Calculated properties

crystal & space group & method & result & observed \\
\hline
orthorhombic F$_{3}$O$_{3}$Ta$_{2}$ & Pmmn, No. 59 & r²SCAN & density 6.24 g/cm3; crystal binding energy relative to isolated atoms 6.61 eV per atom; D(E$_{F}$) 0.188 per eV per atom & - \\
ThNBr & P4/nmm & revTPSS & density 8.51 g/cm3 & - \\
trigonal Ga$_{8}$In$_{4}$Li$_{6}$S$_{5}$Se$_{12}$Zn$_{2}$ & P$\bar{3}$m1, No. 164 & r2SCAN+rVV10 & density 4.50 g/cm3; decomposition energy (negative if stable) 50 meV per atom; crystal binding energy relative to isolated atoms 3.44 eV per atom & - \\
V2MoSi & P42/mmc & r²SCAN & density 6.99 g/cm3; decomposition energy (negative if stable) 30 meV per atom; crystal binding energy relative to isolated atoms 5.40 eV per atom; D(E$_{F}$) 0.46 per eV per atom & - \\
tetragonal GeS$_{2}$ & I$\bar{4}$2d, No. 122 & r²SCAN & density 3.13 g/cm3; decomposition energy (negative if stable) 7 meV per atom; crystal binding energy relative to isolated atoms 3.66 eV per atom & GeS2 (phase not stated): density 2.9 g/cm³, cohesive energy 3.63 eV per atom (heats of formation) \\
cubic O$_{6}$Rb$_{2}$TeW & P$\bar{4}$3m, No. 215 & r²SCAN & density 5.88 g/cm3; decomposition energy (negative if stable) 38 meV per atom; crystal binding energy relative to isolated atoms 4.82 eV per atom & - \\
orthorhombic Hf$_{6}$MoZn$_{5}$ & Cmmm, No. 65 & r²SCAN & density 11.62 g/cm3; decomposition energy (negative if stable) -14 meV per atom; crystal binding energy relative to isolated atoms 4.55 eV per atom; D(E$_{F}$) 0.63 per eV per atom & - \\
trigonal HfO$_{9}$Pb$_{3}$Sn$_{2}$ & P$\bar{3}$, No. 147 & r2SCAN+rVV10 & density 7.97 g/cm3; decomposition energy (negative if stable) 66 meV per atom; crystal binding energy relative to isolated atoms 5.25 eV per atom & - \\
rhombohedral Cu$_{2}$MoO$_{4}$ & R$\bar{3}$, No. 148 & r2SCAN+U & density 4.66 g/cm3; decomposition energy (negative if stable) 37 meV per atom & - \\
trigonal Al$_{2}$HLiO$_{4}$ & P$\bar{3}$m1, No. 164 & r²SCAN & density 3.35 g/cm3; crystal binding energy relative to isolated atoms 5.52 eV per atom & - \\
orthorhombic N$_{4}$Ti$_{3}$Zr & Cmmm, No. 65 & r²SCAN & density 5.94 g/cm3; decomposition energy (negative if stable) 53 meV per atom; crystal binding energy relative to isolated atoms 6.75 eV per atom; D(E$_{F}$) 0.42 per eV per atom & - \\
monoclinic MgO$_{8}$P$_{2}$Sn & C2/m, No. 12 & r²SCAN & density 4.05 g/cm3; decomposition energy (negative if stable) 11 meV per atom; crystal binding energy relative to isolated atoms 5.30 eV per atom & - \\
tetragonal BHf$_{2}$PtRh$_{5}$ & I4mm, No. 107 & r²SCAN & density 13.87 g/cm3; crystal binding energy relative to isolated atoms 6.70 eV per atom; D(E$_{F}$) 0.671 per eV per atom & - \\
InRhO3 & R-3 & r²SCAN & density 7.55 g/cm3; decomposition energy (negative if stable) 62 meV per atom; crystal binding energy relative to isolated atoms 4.58 eV per atom & - \\
Sc6Co5Cu3Sn6 & P3m1 & r²SCAN & density 6.83 g/cm3; decomposition energy (negative if stable) 12 meV per atom; crystal binding energy relative to isolated atoms 4.43 eV per atom; D(E$_{F}$) 0.36 per eV per atom & - \\
pyrite-type MgSe$_{2}$ & Pa$\bar{3}$, No. 205 & r²SCAN & density 4.48 g/cm3; decomposition energy (negative if stable) -11 meV per atom; crystal binding energy relative to isolated atoms 3.25 eV per atom & - \\
hexagonal As$_{4}$BrPr$_{3}$Sr$_{2}$ & P6$_{3}$/mmc, No. 194 & r2SCAN+rVV10 & density 5.47 g/cm3; decomposition energy (negative if stable) 21 meV per atom & - \\
FeNbO4 & P212121 & r2SCAN+U & density 5.35 g/cm3 & - \\
trigonal B$_{6}$Be$_{12}$Si & P3m1, No. 156 & PBEsol & density 2.24 g/cm3; D(E$_{F}$) 0.12 per eV per atom & - \\
orthorhombic Cs$_{2}$Hg$_{2}$MgTe$_{4}$ & I222, No. 23 & r2SCAN+rVV10 & density 5.90 g/cm3; decomposition energy (negative if stable) 4 meV per atom; crystal binding energy relative to isolated atoms 2.48 eV per atom & - \\
rhombohedral Se$_{3}$Te$_{3}$ & R$\bar{3}$, No. 148 & r²SCAN & density 5.12 g/cm3; decomposition energy (negative if stable) 19 meV per atom; crystal binding energy relative to isolated atoms 2.39 eV per atom & - \\
FeTi2TaO8 & Cmmm & r2SCAN+U & density 5.90 g/cm3; decomposition energy (negative if stable) 14 meV per atom & - \\
rhombohedral Ba$_{5}$F$_{19}$Nd$_{3}$ & R3m, No. 160 & r²SCAN & density 5.66 g/cm3; decomposition energy (negative if stable) 47 meV per atom & - \\
LaPdSi3 & I4mm & r²SCAN & density 5.95 g/cm3; decomposition energy (negative if stable) 5 meV per atom; crystal binding energy relative to isolated atoms 5.13 eV per atom; D(E$_{F}$) 0.25 per eV per atom & - \\
zinc-blende MgTe & - & r²SCAN & density 3.73 g/cm3; decomposition energy (negative if stable) -525 meV per atom; crystal binding energy relative to isolated atoms 3.05 eV per atom & MgTe (phase not stated): cohesive energy 2.86 eV per atom (heats of formation); MgTe (wurtzite, P63mc): density 3.85 g/cm³ \\
Na2Ti3O7 & P21/m & r2SCAN+U & density 3.44 g/cm3; decomposition energy (negative if stable) 11 meV per atom & density 3.507 g/cm³ \\
tetragonal Mg$_{2}$Y & I4/mmm, No. 139 & r²SCAN & density 2.93 g/cm3; decomposition energy (negative if stable) 47 meV per atom; crystal binding energy relative to isolated atoms 2.58 eV per atom; D(E$_{F}$) 0.72 per eV per atom & - \\
Mg4MnO5 & I4/m & r2SCAN+U & density 3.98 g/cm3; decomposition energy (negative if stable) 18 meV per atom & - \\
orthorhombic BiPt$_{2}$Ra$_{6}$Tl & Amm2, No. 38 & r2SCAN+rVV10 & density 8.19 g/cm3; decomposition energy (negative if stable) 34 meV per atom; crystal binding energy relative to isolated atoms 3.38 eV per atom; D(E$_{F}$) 0.36 per eV per atom & - \\
monoclinic NaO$_{3}$V & Cc, No. 9 & r²SCAN & density 3.71 g/cm3; crystal binding energy relative to isolated atoms 5.29 eV per atom & NaO3V (β, metamunirite, Pnma): density 2.92 g/cm³ (calculated from unit cell, X-ray) \\
tetragonal Hf$_{4}$MoN$_{2}$ & I4/mmm, No. 139 & r²SCAN & density 13.19 g/cm3; decomposition energy (negative if stable) 59 meV per atom; crystal binding energy relative to isolated atoms 7.00 eV per atom; D(E$_{F}$) 0.53 per eV per atom & - \\
MgTi3N4 & I4/mmm & r²SCAN & density 4.90 g/cm3; decomposition energy (negative if stable) 3 meV per atom; crystal binding energy relative to isolated atoms 6.13 eV per atom; D(E$_{F}$) 0.31 per eV per atom & - \\